DFT results

| Formula | Method | Result |
|---|---|---|
| Mo–(cyclic CCHCHCHCHCH) fragment on the Mo(321) surface | rev-vdW-DF2 | shortest molybdenum-molybdenum bond from adsorbate to surface 2.44 Å; minimum adsorbate–surface C–Mo distance 2.17 Å; molybdenum–carbon bond length in the adsorbate 2.20 Å; longest C-C bond length in the adsorbate 1.47 Å |
| Mo(N(CH3)2)3(NH) adsorbed on Mo/N-terminated β-Mo2N(001) | rev-vdW-DF2 | shortest molybdenum-molybdenum bond from adsorbate to surface 2.88 Å; minimum adsorbate–surface N–Mo distance 2.00 Å; largest Mo-N bond length inside the adsorbate 2.23 Å; largest C-N bond length inside the adsorbate 1.47 Å; molybdenum–carbon bond length in the adsorbate 2.69 Å |